DFT results

GdHf16V(CN2)9N18 (Cm) was studied in r2SCAN meta-GGA (remark: the magnetic order is undecided), where its magnetization M equals 0.1 μ_B/atom. Within HSE06+D3, BaCdOTe (R3m) is found to have a volume of 27 Å³/atom.